Crystal & Symmetry & System & Method & Remark & Result \\
\hline
Al$_{3}$As$_{4}$In & No. 215 & Ru$_{Al}$, an ordered alloy & HSE06 & - & d$_{min}$(Ru–As), q = -2 2.46 angstrom; off-center distance of the Ru dopant, charge state -2 0.01 angstrom \\
AlGaSb$_{2}$ & No. 115 & Ru$_{Ga}$, an ordered alloy & r²SCAN+rVV10 & - & Bader charge of the Ru atom in charge state +1 -0.25 e; Bader charge of the Ru atom in charge state 0 -0.25 e \\
Si-substituted wurtzite Al$_{0.75}$Sc$_{0.25}$N (cation-site fraction 6.25%) with compensating cation vacancies (cation-site fraction 2.08%) & - & (0001) film at +1% biaxial strain, one quasi-random Al32Sc12Si3N48 cell, lowest unconstrained path found for polarization reversal in 48 formula units & LDA & not checked against measurements & ferroelectric switching energy barrier 61.5 meV per formula unit \\
monoclinic zirconium(IV) oxide & - & Mg$_{Zr}$–Ta$_{Zr}$ pair, charge -2, spin 1/2, about C1 symmetry, nucleus: Zr with 7 O at 2.06 to 2.28 Å, 3.45 Å from the atom with the most spin & DD-PBE0 on HSE06 geometries & - & Voronoi atomic spin population ρ 0.013 electrons \\
a Ge vacancy near the interface of pseudomorphic Si on Si0.75Ge0.25(001) & - & 2.1 Å into the Si0.75Ge0.25 from interface 1, at a site bonded to 4 Si & HSE06 & one site in one model & total spin moment in charge state -1 1 μ_B; closest Si–Si distance across the vacancy at charge -1 2.77 angstrom; largest atomic Hirshfeld spin population, on Si, charge state -1 0.28 μ_B \\
clean p(2×2)-reconstructed Si$_{0.5}$Ge$_{0.5}$(100) surface with asymmetric dimers & - & Si atom (in SiH3; bonded to 3 H, and to Si of the surface) of reacted Si2H6 (split into SiH3 (on Si) and SiH3 (on Ge)), coverage 0.82 per nm² & HSE06 ΔSCF on r²SCAN+rVV10 geometries & its lab check passed, but had no case like this; one random arrangement of the alloy; other products may be lower & Si 2p3/2 core-level binding energy (CLBE, from the surface's pre-adsorption vacuum level, aligned to one measured peak) 104.79 eV; Si 2p3/2 core-level shift with respect to the substrate line 0.57 eV \\
homogeneous gas-phase protolytic reaction between Mo(NH$_{2}$)$_{2}$Cl$_{3}$ and NH$_{3}$ producing Mo(NH$_{2}$)$_{3}$Cl$_{2}$ and HCl & - & - & transition-state theory with Eckart tunneling on ωB97M-V//ωB97X-D3(BJ) & this method missed its lab check on rates & log10 of the high-pressure-limit rate constant (cm³ molecule⁻¹ s⁻¹) at 100 °C -14.8; log10 of the high-pressure-limit rate constant (cm³ molecule⁻¹ s⁻¹) at 200 °C -14.5; log10 of the high-pressure-limit rate constant (cm³ molecule⁻¹ s⁻¹) at 300 °C -14.4; log10 of the high-pressure-limit rate constant (cm³ molecule⁻¹ s⁻¹) at 400 °C -14.2 \\
β-gallium sesquioxide & No. 12 & Ag$_{Ga}$, charge -1, spin 1/2, on the Ga site with 6 O at a mean 2.00 Å, about C1 symmetry, nucleus: O with 3 Ga at 1.85 to 2.04 Å and 1 Ag at 2.25 Å, 2.25 Å from the atom with the most spin & DD-PBE0 on HSE06 geometries & - & isotropic hyperfine interaction with the oxygen-17 nucleus -38.6 MHz; ¹⁷O anisotropic HFCC A$_{aniso}$ (A∥ = A$_{iso}$ + 2A_aniso) -13.4 MHz; ¹⁷O nuclear quadrupole coupling e²Qq/h -2.80 MHz; Voronoi atomic spin population ρ 0.075 electrons \\
reaction Ru(chd)(CO)3* + O* → Ru(CO)3* + cyclo[CH(O)CH2CH2CHCHCH]* on Ru(0001) & - & chd: 1,3-cyclohexadiene & harmonic transition-state theory on RPBE//rev-vdW-DF2 & a ligand is bound by another atom than usual; only an estimate, as no saddle converged & log10 of the reverse rate constant in s⁻¹ at 300 °C, per site at unit coverages -2.7 \\
lead zirconate titanate 50/50 (Pb$_{2}$ZrTiO$_{6}$) & No. 160 & Ru$_{Zr}$, with the pure elements as reservoirs & r²SCAN with HSE06 band edges & not checked against measurements & defect formation energy at mid-gap 7.94 eV; equilibrium charge state for a mid-gap Fermi level 0.00 e \\
cubic yttrium sesquioxide & No. 206 & Zn$_{Y}$, on the Y site with 6 O neighbours at a mean 2.28 Å, net spin 0 μB at charge -1 and 1 μB at charge -2 & r2SCAN & it has rearranged away from the named sites; one charge is never the lowest (negative U); one charge would lose its carrier to a band; from an extrapolated curve; such values missed their lab check & Franck–Condon shift d$_{FC}$ in charge state -2, from the geometry of charge state -1 1.80 eV \\
hydrolysis of Si-O in SiF$_{3}$-OH by water with H$_{3}$PO$_{4}$ assisting, in aqueous solution & - & 3 further explicit waters, etchant at 1 mol/L, associative path & ωB97M-V/C-PCM//B3LYP-D4 & this method missed its lab check & free energy of the Si–O bond-breaking transition state TS4 relative to the isolated reactants at 25 °C 32.3 kJ/mol; free energy of the product complex with respect to the isolated reactants at 25 °C 10.5 kJ/mol \\
amorphous mixed oxide of indium, gallium and zinc in the atomic proportions 10:1:1 & - & O atom (bonded to 4 In; 2.47 Å from the defect) at an O vacancy (charge +2; the missing O was bonded to 4 In; nearest metals In at 2.1 Å, In at 2.2 Å, In at 2.5 Å, In at 2.7 Å and In at 3.0 Å) & LAK on r²SCAN geometries & such values missed their lab check; a learned potential made the glass; includes a lasting rearrangement of the glass & ¹⁷O quadrupole coupling constant (C_Q) -1.24 MHz \\
H$_{3}$PO$_{4}$-aided aqueous reaction of water with the SiBN model cluster SiF$_{3}$-NHBH$_{2}$ that breaks the Si–N bond & - & 3 further explicit waters, etchant at 1 mol/L, associative path & ωB97M-V/SMD//B3LYP-D4 & this method missed its lab check & free energy of the Si–N bond-breaking transition state TS4 relative to the isolated reactants at 25 °C 26.7 kJ/mol; free energy of the product complex with respect to the isolated reactants at 25 °C -20.8 kJ/mol \\
hydroxylated α-Al$_{2}$O$_{3}$(0001) surface with 15.3 bridging OH groups per nm² & - & band of the O-H stretch of hydrogen-bonded OH bonded to two Al (2 modes per cell) at the reacting site after the step O-SiMe3* + TiCl4 → O-TiCl3* + SiMe3Cl (earlier: SiMe3(NMe2) binds at O-H and loses NMe2 as HNMe2), 1.4 nm² cell & PBEsol & not checked against measurements; the product may have lower forms & IR intensity per cell with the field normal to the surface 100 km/mol \\
one H substituting for O in amorphous In-Ga-Zn oxide (In:Ga:Zn = 2:1:2) & - & mean over sites & r²SCAN + transition-state theory & a learned potential made the glass; not checked against measurements; in r2SCAN it would probably ionise first at some sites & base-10 logarithm of the transition-state-theory rate (per second) for metal-bound H to hydroxyl conversion over the lowest barrier, q = +1, 100 °C -1.9 \\
carbon (C) & No. 227 & Na$_{C}$, net spin 2 μB at charge +1 and 3 μB at charge 0, in a metastable form at charge +1 & HISS & may be a broken-symmetry spin state & ΔQ (+1/0) 0.27 amu^½ Å; largest shift in atomic position between the relaxed +1 and 0 charge states 0.03 angstrom \\
tantalum heminitride (Ta$_{2}$N) & No. 162 & B bound to the N vacancy, the lowest of the inequivalent N sites, B next to 6 Ta & r2SCAN & not checked against measurements; the lowest interstitial has a host atom off its site, which may take a high barrier to reach; in the undisturbed crystal it would dissolve less, bind to vacancies more strongly and perhaps move faster & vacancy trapping energy of interstitial boron neglecting zero-point energy (positive when trapping is favorable) 2.19 eV; binding energy E$_{b}$ between the vacancy and the B interstitial (zero-point vibrations included, positive if binding is favourable) 2.19 eV \\
gallium mononitride (GaN) & - & Fe$_{Ga}$–O$_{N}$ pair, charge +1, spin 5/2, about Cs symmetry, nucleus: O with 3 Ga at 2.02 to 2.04 Å and 1 Fe at 2.03 Å, part of the defect, 2.03 Å from the atom with the most spin & DD-PBE0 on HSE06 geometries & - & isotropic hyperfine interaction with the oxygen-17 nucleus -10.1 MHz; ¹⁷O anisotropic HFCC A$_{aniso}$ (A∥ = A$_{iso}$ + 2A_aniso) -2.11 MHz; ¹⁷O nuclear quadrupole coupling e²Qq/h 1.18 MHz; Voronoi atomic spin population ρ 0.110 electrons \\
Ge (diamond cubic) Σ17[001](530) STGB & - & - & r2SCAN & - & radius of the largest empty sphere, measured to the nearest atom center 2.61 angstrom \\
zinc blende carborundum & - & Mo$_{Si}$, 3C polytype, charge 0, spin 1, about Td symmetry & HSE06 & - & total spin population on the C atoms 0.18 electrons; total spin population on the Mo atoms 1.57 electrons; total spin population on the Si atoms 0.25 electrons \\
bilayer of H-MoSeTe (Se-Mo-Te from the bottom) on H-MoSeTe (Te-Mo-Se from the bottom) in AbA BcB stacking & - & sites lettered from the bottom, anions in capitals & rev-vdW-DF2 with spin-orbit coupling & not checked against measurements & energy splitting of the two highest occupied bands at K 78 meV; site-averaged interlayer electrostatic potential difference φ$_{upper}$ − φ$_{lower}$ -73.6 mV \\
amorphous indium zinc oxide with an atomic In:Zn ratio of 1:3 & - & O atom (bonded to 2 In and 2 Zn; 3.91 Å from the defect) at an O vacancy with one H 3.9 Å away (charge -1; as H on metal; the missing O was bonded to 1 In and 3 Zn; the metals nearest to the vacant site are Zn at 1.5 Å, Zn at 1.7 Å, Zn at 1.8 Å, Zn at 2.6 Å and Zn at 2.9 Å) & LAK on r²SCAN geometries & such values missed their lab check; a learned potential made the glass; metals trap two of the electrons, and in HSE06 such forms are almost never as stable as charge +1; the sign means little, as η is near 1 & ¹⁷O quadrupole coupling constant (C_Q) -2.04 MHz \\
the reaction SiH3Cl* → SiH2Cl* + H* on Ni/Si-terminated NiSi(111) precovered with 2.6 PF3 per nm² & - & 1.16 nm² cell & harmonic transition-state theory on r²SCAN+rVV10//rev-vdW-DF2 & the same calculation in rev-vdW-DF2 missed its lab check on clean surfaces' barriers & log10 of the reverse rate constant in s⁻¹ at 300 °C, per site at unit coverages -4.8; base-10 logarithm of the reaction probability per incident gas molecule at 300 °C, if not blocked by the layer -4.0 \\
amorphous gallium zinc oxide with an atomic Ga:Zn ratio of 5:1 & - & Ga atom (bonded to 5 O; to 4 O without the defect; 2.52 Å from the defect) at interstitial H (charge -1; as a hydroxyl; nearest metals Ga at 2.5 Å, Ga at 2.5 Å, Ga at 2.5 Å, Zn at 2.6 Å and Ga at 3.2 Å) & r2SCAN & not checked against measurements; a learned potential made the glass; metals trap two of the electrons; without the cell's charged background, about 0.2 eV higher per unit of positive charge; with the core hole its sign may differ & initial-state chemical shift of the Ga 1s binding energy from its mean in the defect-free film 0.28 eV; Ga 1s binding energy shift without final-state effects, relative to the same atom in the absence of the defect -0.12 eV \\
N(CH3)3 adsorbed on Al-terminated Ni2Al3(10-11) & - & - & rev-vdW-DF2 & - & ΔZPE of adsorption 0.07 eV; Bader charge on the adsorbate (net) -0.15 e; ΔΦ upon adsorption (1 adsorbate per 1.21 nm²) -0.88 eV; highest harmonic vibrational frequency of the adsorbate 3026 cm⁻¹ \\
amorphous mixed oxide of indium, gallium and zinc in the atomic proportions 1:1:4 & - & Zn atom (bonded to 4 O at 1.89 to 2.03 Å), defect-free, quenched sample 6 & HSE06 on r²SCAN geometries & such values missed their lab check; a learned potential made the glass & ⁶⁷Zn NMR quadrupolar coupling parameter C_Q -19.6 MHz \\
amorphous indium gallium oxide with an atomic In:Ga ratio of 1:5 & - & H atom (of a hydroxyl; nearest O at 0.982 and 1.81 Å; its O has Ga at 1.95 Å (which has 4 O), In at 2.23 Å (6 O); H at 2.26 Å) at an O vacancy holding two H (charge +2; as one H on metal and a hydroxyl; the missing O was bonded to 1 In and 2 Ga; nearest metals Ga at 1.8 Å, Ga at 1.9 Å, In at 2.3 Å, Ga at 3.1 Å and Ga at 3.3 Å) & r2SCAN & such values missed their lab check, which had only other elements; a learned potential made the glass & NQCC C_Q for ²H 0.237 MHz; quadrupolar asymmetry parameter η$_{Q}$ 0.08 \\
β-ZrF$_{4}$ ($\bar{1}$11) surface & - & reaction Zr(OCH3)3* + F* + Si(CH3)3(OCH3)(g) → Zr(OCH3)4* + SiF(CH3)3(g) at a top Zr atom (originally bonded to 6 F), 1.80 nm² cell & ωB97M-V//r²SCAN+rVV10 & not checked against measurements; a state may be metastable & energy of reaction for ligand uptake -0.08 eV \\
amorphous InGaZnO4 (cooled at 270 K/ps) & - & O atom (neighbours Zn at 1.98 Å (which has 6 O), Zn at 2.00 Å (4 O), In at 2.17 Å (5 O), In at 2.18 Å (6 O)), defect-free, quenched sample 7, 1 eV broadening, energy scale calibrated to ZnO's measured peak & r²SCAN with half a core hole & not checked against measurements; a learned potential made the glass & oxygen K-edge photoabsorption cross section at peak 1 of 2 1.19 Mb; oxygen K-edge photoabsorption cross section at peak 2 of 2 0.45 Mb \\
titanium(III) nitride (TiN) & No. 225 & ordered alloy formed by replacing 1 out of every 8 Ti atoms with Mn, neutral Ti7MnN8 cell of symmetry Fm-3m & r2SCAN & good to about 1 Å³ & volume change per Mn atom relative to the pure host 1.4 Å^3 \\
amorphous gallium zinc oxide with an atomic Ga:Zn ratio of 1:2 & - & Zn atom (bonded to 3 O; to 4 O without the defect; 2.55 Å from the defect) at an O vacancy holding one H (charge +1; as H on metal; the missing O was bonded to 1 Ga and 3 Zn; nearest metals Ga at 1.9 Å, Zn at 2.0 Å, Zn at 2.5 Å, Zn at 2.6 Å and Zn at 3.5 Å) & HSE06 on r²SCAN geometries & such values missed their lab check; a learned potential made the glass & ⁶⁷Zn NMR quadrupolar coupling parameter C_Q 51.2 MHz \\